Calculated properties

[r2SCAN meta-GGA] GaAsO4 (space group Cmmm), temperature: 300: lattice thermal conductivity along the most conductive direction at 300 K (BTE, r2SCAN) = 41.34 W/(m·K), mean κ_lat at 300 K with no phonon–isotope scattering (r2SCAN phonon BTE) = 30.83 W/(m·K), four-phonon contribution to the total scattering rate of heat-carrying phonons at 300 K (BTE, r2SCAN) = 8.4 %, MFP below which phonons contribute 50% of κ_lat at 300 K (r²SCAN, BTE) = 49.2 nm, phononic thermal conductivity κph parallel to the crystallographic a axis at 300 K from the BTE at the r2SCAN level = 13.54 W/(m·K), lattice thermal conductivity along the b axis at 300 K (BTE, r2SCAN) = 36.68 W/(m·K)
[r2SCAN meta-GGA] Y2Sc4O9 (space group P6_3cm): ρ = 4.31 g/cm^3, energy relative to the most stable decomposition products = 59 meV per atom, E_coh per atom = 7.13 eV atom⁻¹
[r2SCAN+rVV10] InSi2P (space group P2_1/m): compression modulus = 80 GPa
[r2SCAN meta-GGA] chalcopyrite ZnGeP2 (space group I-42d), (213) slab: E_surf = 1.00 J m-2
[r2SCAN meta-GGA] Li3MgSbO5 (space group P-1): V/N = 9.4 Å3/atom
[r2SCAN meta-GGA] La2HfO2N2 (space group Pbam): G-modulus = 57 GPa, elastic modulus = 153 GPa
[at 0 K, r2SCAN] ordered LiMg0.5Hg0.375Zn0.125P (space group P-4m2): largest clamped electro-optic coefficient = 8.63 pm/V, maximum clamped n³r/ε (ε along the applied field) = 13.45 pm/V, clamped Pockels figure of merit n³r maximised over direction = 229.0 pm/V
[r2SCAN meta-GGA] (NH4)4NbW3O12 (space group I-4m2): enthalpy of formation = -1.25 eV atom⁻¹
[r2SCAN+U] NbWO5 (space group C2/c): V/N = 12.2 Å3/atom
[r2SCAN meta-GGA] ZnBe4Te5 (space group R3m), temperature: 300: c-axis lattice thermal conductivity at 300 K from the Boltzmann transport equation with r2SCAN = 12.48 W/(m·K), r2SCAN isotope effect P = (κ_pure − κ_nat)/κ_nat on the lattice thermal conductivity at 300 K = 24.9 %
[G0W0 from PBEsol] Fe2CoRh (space group P4/mmm): τe at 2 eV (G₀W₀, PBEsol starting point) = 2.0 fs, hot-electron inelastic scattering length at 2 eV by G0W0 starting from PBEsol = 1.4 nm, hot-electron inelastic scattering length at 5 eV by G0W0 starting from PBEsol = 1.1 nm, inelastic lifetime τ of 2 eV holes from PBEsol-based G0W0 = 5.1 fs, inelastic mean free path λh for holes at 2 eV from one-shot GW with a PBEsol starting point = 0.9 nm, PBEsol-based G₀W₀ electron inelastic mean free path ratio (majority over minority spin) at 2 eV = 22.5
[r2SCAN+rVV10, at 300 K with vibrations] Cu6Mn13Al5Te24 (space group C222): equilibrium volume at 300 K (r2SCAN + phonons) = 29.03 Å3/atom